First-principles data

Q: What does DFT (PBEsol) give for InPd2Sb in P-6m2?
A: The average DOS within approximately ±0.2 eV of the Fermi level is 0.488 states/eV per atom, the average electron speed at the Fermi level is 7.319 10⁵ m/s, the Voigt–Reuss–Hill shear modulus is 29.80 GPa, the Hill-averaged Young's modulus is 82.58 GPa, the C11 is 140.5 GPa and the C12 is 118.0 GPa.

Q: What does DFT (PBEsol) give for B2 MgLa (-2% uniaxial deformation along [001])?
A: The density is 4.558 g cm⁻³, the average distance from each atom to its closest neighbor is 3.381 Å, the minimum first-shell coordination distance d_min of La is 3.381 Å, the largest La–ligand distance in the first coordination shell is 3.381 Å and the mean strain normal to the load axis is 0.801 %.

Q: What does PET-OMat-S (machine-learned potential) give for MgZn2S2Se in I-4m2?
A: The formation energy is -0.97 eV per atom.

Task: estimate the DFT (PBE) result for Ba2AlTaO6 in Fm-3m.
Answer: conduction-band effective mass 0.86 m₀